Simulation summary

monoclinic ordered Sc₀.₁₂₅Al₀.₈₇₅N in Cm, no. 8, C_N center, ordered alloy, 4b site with 3 Al and 1 Sc nearest neighbors at an average distance of 1.91 Å, under the growth conditions most favorable for the defect, Δμ_C = 0 eV and Δμ_N = -2.67 eV relative to the elemental phases / r²SCAN with HSE06 band edges (remark: an unsure finite-size correction; the host itself is unstable; the chemical potentials are unsure; not checked against measurements) / formation energy E_f of the defect with charge +5 for a Fermi level at the top of the valence band: -1.33 eV
zinc-blende Ge₀.₅Si₀.₅, Er_Si center, for atomic reservoirs at Δμ(Er) = 0 eV and Δμ(Si) = 0 eV, zero being the pure element / r²SCAN with HSE06 band edges (remark: not converged with the cell's size; the guest's 4f shell is frozen; not checked against measurements) / formation energy E_f of the defect with charge +1 for a Fermi level at the top of the valence band: 1.57 eV / formation energy E_f of the defect with charge 0 for a Fermi level at the top of the valence band: 1.84 eV
wurtzite AlN, Pd_Al center, at the chemical-potential limit giving the lowest formation energy, Δμ(Pd) = -0.13 eV, Δμ(Al) = -2.23 eV (elemental references) / r²SCAN with HSE06 band edges (remark: the defect may not keep this charge in a larger cell; an unsure finite-size correction; not checked against measurements) / formation energy E_f of the defect with charge +3 for a Fermi level at the top of the valence band: 3.50 eV
ferroelectric orthorhombic ZrO₂, Ga_Zr center, at the chemical-potential limit giving the lowest formation energy, Δμ(Ga) = -3.57 eV, Δμ(Zr) = -8.99 eV (elemental references) / r²SCAN with HSE06 band edges (remark: not checked against measurements) / formation energy E_f of the defect with charge +1 for a Fermi level at the top of the valence band: 1.31 eV / formation energy E_f of the defect with charge 0 for a Fermi level at the top of the valence band: 2.53 eV / formation energy E_f of the defect with charge -1 for a Fermi level at the top of the valence band: 3.48 eV / formation energy ΔEf with the Fermi level at the center of the bandgap: 0.74 eV